First-principles data

With HSE06 hybrid DFT, we obtain for substitutional O on the N site paired with an O interstitial in beta-N4Si3 [P6_3/m] (minimum-energy configuration at every charge state) (remark: it may have changed its form; not checked against measurements) a strain-induced shift in formation energy under +2% in-plane biaxial strain on (001), q = -1, EF = E_VBM of -403 meV.